Computed values

- Co₂Ni₂Pt (space group I4/mmm), (110) slab, thickness t = 7.3 Å: r²SCAN+rVV10 (remark: doubtful: it includes the strain energy of another functional's geometry) surface energy 2.60 J/m²
- Ga₃In₂NiY₃ (space group P6̄2m), (101̄0) slab, thickness t = 6.1 Å: HISS (remark: doubtful: it includes the strain energy of another functional's geometry) surface energy 1.09 J/m²
- Al₈Au (space group I4/mmm), (100) slab, thickness t = 8.5 Å: DFT (LDA) (remark: doubtful: it includes the strain energy of another functional's geometry) surface energy 1.17 J/m²
- CoLa₂Si (space group R3m), (112̄0) slab, thickness t = 4.0 Å: DFT-r2SCAN surface energy 0.94 J/m²